First-principles data

ScCu5 [F-43m], neutral vacancy on the Sc sublattice, Cu-rich case, periodic cell with 48 atoms; rev-vdW-DF2 (remark: doubtful: it includes the strain energy of another functional's geometry); defect formation energy: 2.3 eV
Mg3TiRh4 [P4/mmm], neutral Rh vacancy, 32-atom cell, from the pure elements; PET-MAD-S 1.6 (machine-learned potential); defect formation energy: 2.0 eV
HfTiS4 [P21/m], neutral S interstitial, 36-atom cell, from the pure elements; optB88-vdW (remark: doubtful: it includes the strain energy of another functional's geometry); defect formation energy: 0.9 eV
PtZn3 [C2/m], neutral vacancy on the Zn sublattice (site 2 of 3), Pt-rich case, periodic cell with 32 atoms; HSE (remark: doubtful: it includes the strain energy of another functional's geometry); defect formation energy: 0.2 eV
Y6ScGaN8 [P2/m], neutral interstitial Li, vs. pure elements, 32 atoms/cell; GGA-PBEsol (remark: doubtful: a reported test of magnetic order or of stability may not show what is said of it); defect formation energy: 0.5 eV
Ti3Mo2Si3 [Amm2], neutral Ti vacancy (8-fold site), 32-atom cell, from the pure elements; PET-OMat-S (machine-learned potential); defect formation energy: 2.4 eV
Hf6MnSn2 [P-62m], neutral Hf vacancy (13-fold site), 27-atom cell, from the pure elements; MACE-MPA-0 (machine-learned potential) (remark: doubtful: it relaxed to a cell whose proportions differ from the given one's by over 8%); defect formation energy: 2.2 eV
Zr2WMoS8 [Pm], neutral vacancy on the S sublattice (site 6 of 8), vs. pure elements, 24 atoms/cell; SOGGA11 (remark: doubtful: it includes the strain energy of another functional's geometry); defect formation energy: 1.3 eV
MgIrZn [C2/m], neutral antisite Zn on the Mg sublattice, vs. pure elements, 36 atoms/cell; GGA-PBEsol; defect formation energy: 0.8 eV
Zr3NO [R-3], neutral vacancy on the Zr sublattice, vs. pure elements, 30 atoms/cell; GGA-PBEsol; defect formation energy: 3.4 eV
TiSi7C8 [Cm], neutral vacancy on the C sublattice (site 1 of 8), vs. pure elements, 32 atoms/cell; PET-OMat-S+D3(BJ) (machine-learned potential); defect formation energy: 3.3 eV
In6As5Sb [C2], neutral Sb-on-In antisite (site 2 of 3), 36-atom cell, from the pure elements; r²SCAN+rVV10 (remark: doubtful); defect formation energy: 1.9 eV
Ba2AgCuTe2F2 [P-4m2], neutral vacancy on the Te sublattice, vs. pure elements, 32 atoms/cell; SevenNet-l3i5 (machine-learned potential); defect formation energy: 1.6 eV
ScRh6As4 [P-6m2], neutral As vacancy (6-fold site), 33-atom cell, from the pure elements; r²SCAN; defect formation energy: 2.4 eV
ordered Ge0.0625Si0.9375 [R3], neutral vacancy on the Si sublattice (site 6 of 7), Si-rich case, periodic cell with 32 atoms; LAK (remark: doubtful: it includes the strain energy of another functional's geometry); defect formation energy: 2.6 eV
double perovskite Sc2MnNiO6, neutral vacancy on the Mn sublattice, vs. pure elements, 40 atoms/cell; r²SCAN (remark: not the ground state); defect formation energy: 7.2 eV
VW2MoSi8 [P4/mmm], neutral antisite Si on the Mo sublattice, vs. pure elements, 48 atoms/cell; GGA-PBEsol; defect formation energy: 5.1 eV
Co3Ga3Ge [R-3m], neutral antisite Co on the Ga sublattice, vs. pure elements, 28 atoms/cell; r²SCAN; defect formation energy: 0.5 eV
Ca2Pt7ZnP3 [I-4m2], neutral vacancy on the Pt sublattice (site 1 of 4), vs. pure elements, 26 atoms/cell; r²SCAN; defect formation energy: 1.5 eV
InGa5P6 [P-4m2], neutral vacancy on the Ga sublattice (site 1 of 3), vs. pure elements, 24 atoms/cell; r²SCAN; defect formation energy: 4.8 eV
Ti4Al5 [I4/mmm], neutral vacancy on the Al sublattice (next to 6 Al and 6 Ti), Al-rich case, periodic cell with 27 atoms; PET-OMAD-S (machine-learned potential); defect formation energy: 2.1 eV
Ga2Al4AsSb5 [P3m1], neutral vacancy on the Sb sublattice (site 2 of 5), vs. pure elements, 36 atoms/cell; LAK (remark: doubtful: it includes the strain energy of another functional's geometry); defect formation energy: 3.5 eV
Zr2S3Te [C2/m], neutral Te vacancy, 36-atom cell, from the pure elements; PET-OMat-S+D3(BJ) (machine-learned potential); defect formation energy: 1.8 eV
AgTlSnF6 [P312], neutral interstitial Ar, vs. pure elements, 27 atoms/cell; HSE (remark: doubtful: it includes the strain energy of another functional's geometry); defect formation energy: 0.5 eV